DFT results

crystal  symmetry  system  theory  remark  result
Mo  Im-3m, No. 229  interstitial helium (He_i) diffusion  PBEsol on rescaled r²SCAN geometries  not checked against measurements  activation barrier for 3D migration neglecting zero-point vibrational energy 0.07 eV; 3D diffusion barrier with r2SCAN zero-point correction 0.06 eV
substitutional Cl at the O site in a-InGaZnO with In:Ga:Zn = 1:3:6  -  Fermi energy set to the CBM, with respect to ½Cl2 and ½O2  HSE06 (relaxed in HSE06)  a learned potential made the glass; not checked against measurements  root-mean-square deviation of the formation energy from its site average, charge +1 0.74 eV
the gas-phase dissociative ionization e⁻ + CHF2 → CHF + F⁺ + 2 e⁻  -  -  r²SCAN-D4//ωB97X-D3(BJ)  not checked against measurements  thermochemical threshold at 0 K 22.64 eV
2nd TS of Si-O scission in SiO2 wet etching (etchant H3PO4, water solvent, cluster model Si(OSiH3)3-OH)  -  3 further explicit waters, etchant at 1 mol/L, associative path; at this point: H transfer  ωB97M-V/SMD//B3LYP-D4  -  Si-O Wiberg bond order (bond to the leaving group) 0.49; IAO net charge q(Si) of the central atom 1.87 e; net atomic charge of the leaving O from IAO population analysis -0.79 e